Calculated properties

pair of neutral O and Mn atoms in vacuum, for the lowest state found, signed by the polarity of the manganese end | scalar-relativistic r²SCAN | dipole moment (0.125 Å apart) -0.29 D | dipole moment (0.15 Å apart) 0.10 D | dipole moment (0.2 Å apart) -0.28 D | dipole moment (0.25 Å apart) 0.50 D | dipole moment (0.3 Å apart) 0.45 D | dipole moment (0.35 Å apart) -0.01 D
gaseous BO(OH), name: hydroxooxoboron | ωB97M-V without VV10//ωB97X-D3(BJ) | dipole moment 3.86 D
gaseous WCl5(OH2), name: aquapentachlorotungsten | ωB97M-V without VV10//ωB97X-D3(BJ) | dipole moment 3.79 D
pair of neutral As and Au atoms in vacuum, for the lowest state found, signed by the polarity of the gold end | scalar-relativistic r²SCAN | dipole moment (1.4 Å apart) 0.40 D | dipole moment (1.5 Å apart) 0.70 D | dipole moment (1.6 Å apart) 0.91 D | dipole moment (1.8 Å apart) 1.15 D | dipole moment (2 Å apart) 1.15 D | dipole moment (2.2 Å apart) 0.97 D
gaseous Ga(O2CH), name: (formato)gallium | ωB97M-V without VV10//ωB97X-D3(BJ) | dipole moment 0.53 D
gaseous Si(OtBu)4 | PBE0-D3(BJ) | dipole moment 0.00 D | HOMO energy -7.63 eV | calculated HOMO-LUMO gap 7.39 eV | zero-point energy 1333.4 kJ/mol | standard entropy at 298 K 717 J/(mol K) | harmonic wavenumber of the strongest infrared band 1093 cm-1
gaseous Rh(EtCp)(C2H4)2, name: (ethylcyclopentadienyl)bis(ethylene)rhodium | ωB97M-V without VV10//ωB97X-D3(BJ) | dipole moment 1.05 D
gaseous Ta(vinyl)Cl4, name: tetrachloro(vinyl)tantalum | ωB97M-V without VV10//ωB97X-D3(BJ) | dipole moment 1.67 D